Computed values

formula & case & functional & remark & result \\
\hline
α-Al2O3(0001) (hydroxylated, bridging OH: 15.3 nm⁻²) & band of the umbrella of CH3 bonded to C (2 modes per cell) at the reacting site after the step Ru(dmbd)(CO)3 → Ru(dmbd)(CO)2* + CO (dmbd = 2,3-dimethylbutadiene), cell area 1.4 nm² & rev-vdW-DF2 & not checked against measurements; the product may have lower forms & infrared intensity I⊥ (per cell, field perpendicular to the surface plane) 4.7 km/mol \\
vacant Si site on the (103) surface of C11b-phase MoSi2 with mixed Mo/Si termination & non-reconstructed surface & r2SCAN & not checked against measurements; may include the magnetism of the slab's underside; uses lower magnetic states in which it wasn't relaxed; this ideal face wouldn't be stable in equilibrium & attempt frequency ν0 (Vineyard) along [010] 8.1 THz; magnitude of the imaginary frequency at the saddle point, along [010] 2.8 THz \\
(0001) face of beta-Si3N4 carrying 6.0 NH2 and 6.0 NH groups per square nanometer & etch step (*N)2(*NH)SiBr + HF(g) + H2O(g) → (*N)2(*NH)SiF + HBr(g) + H2O(g) (HF replacing Br, with H2O as the proton's relay), 1.50 nm² surface cell & r²SCAN+rVV10 & a proton is already shared or passed in the adsorbed state; the saddle covers only part of the step & ZPE correction to Ea (adsorbed state → TS) -0.03 eV \\
perovskite superlattice with SrTiO3 and CaTiO3 layered parallel to the (110) plane & 3 and 1 cation planes in turn, stress-free, space group Pnc2, pseudocubic axes a ≤ b & LDA & the same calculation in r2SCAN+rVV10 missed its lab check; the cell is polar, so this may be a frozen ferroelectric's response; omits the quantum motion that keeps real SrTiO3 non-polar & wavenumber of the soft transverse optical phonon polarised along a 76 1/cm; soft-mode frequency along the b axis 76 1/cm; frequency of the soft mode polarized along c 73 1/cm; soft-mode share of the a-axis lattice permittivity 0.32; proportion of the ionic dielectric response along b arising from the soft phonon 0.32; soft-mode dielectric strength normalised to the sum over all polar phonons (E ∥ c) 0.46 \\
Cl–Si(100)(2×1) with one Si–Cl bond per dimer atom & N atom (in C4H11N; bonded to 2 H and C, and to Si of the surface; donating 2 H bonds to Cl) of reacted tBuNH2 (bonded to the surface, from which Cl came loose), adsorbed at a surface density of 0.85 × 10¹⁴ per cm² & PBEsol ΔSCF on r²SCAN+rVV10 geometries & not checked against measurements; other products may be lower & core-level N 1s binding-energy shift (relative to N bonded to 2 H and C in gaseous tBuNH2) 1.28 eV \\
rutile germanium dioxide & vacancy on the oxygen sublattice, net spin moment: 1 μB for charge +1, 0 μB for charge 0 & r2SCAN & one charge is never the lowest (negative U); such values missed their lab check & relaxation energy in charge state +1, from the equilibrium geometry of charge state 0 1.28 eV; Huang-Rhys parameter for charge state +1, from the relaxed geometry of charge state 0 32; accepting-mode phonon energy ħΩ for charge state +1, along the +1/0 configuration coordinate 33 meV; relaxation energy in charge state 0, from the equilibrium geometry of charge state +1 1.04 eV; Huang-Rhys parameter for charge state 0, from the relaxed geometry of charge state +1 24; accepting-mode phonon energy ħΩ for charge state 0, along the +1/0 configuration coordinate 35 meV \\
HN(CH3)2 on the (001) face of Al/Cu-terminated η2-CuAl in the b < c < a setting & - & detailed balance with unit sticking on r²SCAN+rVV10//rev-vdW-DF2 & the same calculation in rev-vdW-DF2 missed its lab check on binding energies & log10 of the desorption rate constant in s⁻¹ at 200 °C 1.8; log10 of the desorption rate constant in s⁻¹ at 300 °C 4.4; log10 of the desorption rate constant in s⁻¹ at 400 °C 6.2 \\
hydroxylated monoclinic HfO2(-111) slab carrying 2.3 bridging and 2.3 terminal OH groups per square nanometer & band of the bend of OH bonded to two Hf (the 2nd highest in wavenumber of 3 such; one mode per cell) at the reacting site after the step O-H* + HfCl4 → O-HfCl3* + HCl, cell area 1.3 nm² & rev-vdW-DF2 & not checked against measurements; the product may have lower forms & infrared intensity I⊥ (per cell, field perpendicular to the surface plane) 14 km/mol \\